1. CrTiSi3C5 in P3m1, -1% biaxial strain in the (0001) plane: r²SCANh calculated band-gap energy 0.7 eV
2. Pb2TeCl2 in C2/m: rVV10 calculated band-gap energy 1.7 eV
3. 2H-WS2 in P63/mmc, +3% uniaxial strain along [11-20], other dimensions held: r²SCAN+rVV10 calculated band-gap energy 1.0 eV [expt.: unstrained WS2 (2H, P63/mmc): band gap = 1.4 eV (bulk, indirect)]
4. Sc-Ru-Ag compound Sc4RuAg3 in P4/mmm: HSE06 hybrid DFT calculated band-gap energy 0.0 eV
5. SrYNO in P4/mmm: HSE12s calculated band-gap energy 1.6 eV
6. indium aluminum antimonide InAlSb2 in P3m1, +4.5% biaxial strain in the (11-20) plane, other dimensions held: HSE12s calculated band-gap energy 0.2 eV
7. aluminum niobium oxide AlNbO4 in I-4m2, +2% biaxial strain in the (001) plane: GGA-PBEsol calculated band-gap energy 1.8 eV
8. cobalt rhodium arsenide CoRhAs2 in Pmn21: HSE06 hybrid DFT calculated band-gap energy 0.0 eV
9. scandium aluminum nitride Sc2AlN3 in Immm, at 2.5 GPa: mTASK calculated band-gap energy 1.4 eV
10. Cu3AsS4 in P-43m, -1% uniaxial strain along [110]: LAK calculated band-gap energy 0.0 eV [expt.: unstrained Cu3AsS4 (phase not stated): band gap = 1.24 eV (298 K)]
11. calcium palladium platinum germanide Ca2PdPtGe6 in Amm2: HSE06 hybrid DFT calculated band-gap energy 0.0 eV
12. platinum sulfide PtS in P42/m, +1.5% biaxial strain in the (001) plane: HSE06 hybrid DFT calculated band-gap energy 1.2 eV [expt.: unstrained PtS (P42/mmc): band gap = 0.64 eV (thermal gap)]
13. Zr3SiSe in Cmcm: GGA-PBEsol calculated band-gap energy 0.0 eV
14. Ga3AsSb2 in I-4m2: HSE06 hybrid DFT calculated band-gap energy 0.6 eV
15. Mg2InSbN4 in Pmn21: HSE06 hybrid DFT calculated band-gap energy 2.3 eV
16. lithium iridium selenide LiIrSe2 in P-3m1: DD-RSH-CAM calculated band-gap energy 1.6 eV
17. SnMo2S5Se in Cm, -3% biaxial strain in the (001) plane: PBEsol+DMFT calculated band-gap energy 0.0 eV
18. Hg4ZnS4Se in R3m: HSE06 hybrid DFT calculated band-gap energy 0.7 eV
19. Sc-Ru-In compound Sc2Ru3In in Cmmm: WC calculated band-gap energy 0.0 eV
20. TiMoCN in P31m: r²SCAN+SOC calculated band-gap energy 0.0 eV
21. sodium lithium tin oxide NaLiSnO3 in C2: HSE06 hybrid DFT calculated band-gap energy 3.9 eV
22. LaRu2Sb2 in I4/mmm: PBEsol+SOC calculated band-gap energy 0.0 eV
23. LiBGeO4 in I-4: r2SCAN meta-GGA calculated band-gap energy 5.4 eV
24. Al3PSb2 in I-4m2, -3% biaxial strain in the (001) plane: B3PW91 calculated band-gap energy 1.8 eV